Simulation summary

We ran rev-vdW-DF2 on Al(N(CH3)2)Cl2 adspecies on the (110) surface of Al/Ni-terminated NiAl and found that its longest Al-Cl bond length within the adsorbate is 2.28 Å.

When an antiparallel bilayer of MoSi2N4 in AbBcBbA BaAcAaB stacking (sites lettered from the bottom, anions in capitals) is calculated with optB86b-vdW (remark: not checked against measurements; sensitive to the choice of valence shells), the interlayer spacing between the facing atomic planes is 2.888 Å.

When the reaction PhNMe2 → C8H10N* + H* (by C-H scission; PhNMe2 = N,N-dimethylaniline) on bare Ru(0001) slab (1.01 nm² supercell) is calculated with optB88-vdW//r²SCAN+rVV10 (remark: not checked against measurements), the reaction energy (from the separated reactants to the adsorbed products) is -2.95 eV.

When one Ar atom in porous OSG (SiCOH) with CH3/Si = 2/3 (Si27C18O45H54 cell) (bottleneck of one cell, d(center–nearest atom) = 2.87 Å in the unperturbed host, guest–host d_min = 2.98 Å for Ar···H) is calculated with r²SCAN+rVV10 (remark: not checked against measurements; the glass is a bond-switching model; the top is approximate, as no saddle converged), the barrier to permeation (highest point of the easiest path through the glass, relative to the free gas) is -0.09 eV, the barrier to diffusion (highest point of the easiest path through the glass, relative to the lowest site) is 0.08 eV and the zero-point correction to the barrier to permeation is 0.00 eV.

When a C atom (bonded to H, O and C, and to O of the surface) of intact adsorbed butanal on a-HfO2 (6.7 OH/nm²) (adsorbate coverage of 0.84 per nm²) is calculated with HSE06 ΔSCF on r²SCAN+rVV10 geometries (remark: its lab check passed, but had no case like this; one small patch, and a learned potential made the glass; a bond of the surface opens), the core-level C 1s binding energy (from the vacuum level of the adsorbate-free surface, calibrated to one measured line) is 292.44 eV.

We ran DFT (r2SCAN) on a Zn atom (bonded to 4 O; to 5 O without the defect; 3.46 Å from the defect) at interstitial H (charge -1; as H on metal; nearest metals In at 1.8 Å, In at 2.3 Å, Ga at 3.2 Å, Zn at 3.5 Å and Ga at 3.5 Å) in a-InGaZnO4 at a low density of 5.53 g/cm³ (remark: not checked against measurements; a learned potential made the glass; usually not the lowest form at this charge; without the cell's charged background, about 0.2 eV higher per unit of positive charge; with the core hole its sign may differ) and found that its initial-state Zn 1s binding-energy shift (relative to its element's mean in the defect-free film) is -0.46 eV and its initial-state Zn 1s binding-energy shift (relative to the same atom without the defect) is -0.07 eV.

When Pt5SnP in No. 123 is calculated with DFT (r2SCAN) (remark: the lattice has imaginary phonons at 295 K in one or more functionals), the lattice constant a is 3.957 Å and the lattice constant c is 7.104 Å.

We ran DD-RSH-CAM on a lithium interstitial defect (Li_i) in trigonal Te in No. 152 (remark: a lower state may be missing; this method missed its lab check) and found that its highest stable charge is 1 e and its lowest stable charge is 0.00 e.